Calculated properties

cubic Sc2Ge2O7 in Fd-3m; G0W0 with spin-orbit coupling; theoretical energy gap: 6.43 eV
Sc2TeSe2 in Immm; hybrid DFT (HSE06); theoretical smallest direct band-gap energy E_g,dir: 2.06 eV
Ti3FeAs2 in P21/m; DFT (r2SCAN); enthalpy of formation: -0.81 eV/atom
tetragonal MnPd3Zn12(114) in P4/mmm; DFT-PBEsol; vacuum work function: 4.69 eV
LaGaO3 in Pm-3m; DFT (r2SCAN); high-frequency dielectric constant ε_∞ (r2SCAN): 4.77
rhombohedral NiTiTeO6 in R3; derived from the RPA on the spins' coupling (on r2SCAN+U's orbitals); ΔE_RPA = E(FM) − E(lowest antiparallel order): 0.0 meV per magnetic atom
tetragonal MnIr4 in I4/m; DFT-PBEsol; net magnetic moment μ: 0.00 Bohr magnetons per atom
tetragonal Na2HgGeSe4 in I-42m; AFQMC on cohesion (against r2SCAN); change in cohesive energy on going from DFT to auxiliary-field QMC: 0.08 eV/atom
RbZnSn3 in Cmcm, (010) surface; DFT (r2SCAN); vacuum work function: 2.15 eV
triclinic Na4SiO4 in P-1; G0W0 from r2SCAN, before the exciton; theoretical fundamental gap from G0W0 without electron–hole interaction: 6.79 eV
tetragonal HfNi2Al5 in I4/mmm; r2SCAN+DMFT at 600 K with a fixed double counting, paramagnetic; band gap of the paramagnetic state from DMFT: 0.0 eV; correlation-induced mass enhancement calculated with DMFT: 1.07; DMFT electronic specific heat coefficient per formula unit: 5.2 mJ/(mol K²); largest equal-time local moment along one axis in DMFT: 0.89 Bohr magnetons; maximum persistent local moment μ_loc (one Cartesian component, paramagnetic DMFT): 0.04 Bohr magnetons
monoclinic Ba2V3O9 in P2_1; r2SCAN+U; shear modulus: 30.6 GPa; Young's modulus E: 77 GPa